{"formula": "TiWP2", "sg": "P-3m1, No. 164", "xc": "HSE06", "theoretical bandgap [eV]": 0.00}
{"formula": "ScPt3Al2", "sg": "P63/mmc, No. 194", "case": "(10-10) facet, 3.7 Å thick film", "xc": "HSE06", "theoretical bandgap [eV]": 0.00}
{"formula": "Mo3PtS4Te4", "sg": "R3m, No. 160", "xc": "HSE06", "theoretical bandgap [eV]": 0.00}
{"formula": "SrHgO2", "case": "film with its surfaces parallel to the (11-20) planes, roughly 12 Å in thickness, outermost Hg sites occupied by Cd", "xc": "HSEsol", "theoretical bandgap [eV]": 3.49}
{"formula": "Zr2IrPtSi2", "sg": "Pmn21", "case": "(010) surface, 13.1 Å film", "xc": "r2SCAN", "theoretical bandgap [eV]": 0.00}
{"formula": "CaPd2PAs", "sg": "I4mm, No. 107", "case": "(100) facet, 6.3 Å thick film", "xc": "HSE06", "theoretical bandgap [eV]": 0.00}
{"formula": "barium zinc oxysulfide (BaZnOS)", "sg": "Pca21, No. 29", "case": "(110) facet, 10.2 Å thick film", "xc": "HSE06", "theoretical bandgap [eV]": 3.14, "observed": "bulk BaZnOS (orthorhombic): band gap = 3.9 eV"}
{"formula": "Ho2CN2O2", "sg": "P-3m1", "xc": "HISS", "theoretical bandgap [eV]": 5.64}
{"formula": "Pb4SnSSe4", "sg": "C2/m, No. 12", "case": "(010) facet, 4.3 Å thick film", "xc": "HSE06", "theoretical bandgap [eV]": 1.98}
{"formula": "LaRu2GeN", "sg": "Cmcm", "xc": "HSEsol", "theoretical bandgap [eV]": 0.00}
{"formula": "Ca6S5", "sg": "C2/m, No. 12", "xc": "HISS", "theoretical bandgap [eV]": 1.09}
{"formula": "Mg2PdAu8", "sg": "C2/m, No. 12", "case": "(110) facet, 11.6 Å thick film", "xc": "HSE06", "theoretical bandgap [eV]": 0.00}
{"formula": "BaCuCrTe3", "sg": "P21/m, No. 11", "case": "(010) facet, 4.2 Å thick film", "xc": "PBEsol+SOC", "theoretical bandgap [eV]": 0.17}
{"formula": "TiWRu3Co2Ni", "sg": "I212121", "xc": "PBEsol", "theoretical bandgap [eV]": 0.00}
{"formula": "CaCo2B2N", "sg": "I4/mmm", "xc": "HSE06", "theoretical bandgap [eV]": 0.00}
{"formula": "Hf2IrPd", "sg": "Cmcm", "case": "(001) surface, 8.6 Å film", "xc": "PBEsol", "theoretical bandgap [eV]": 0.00}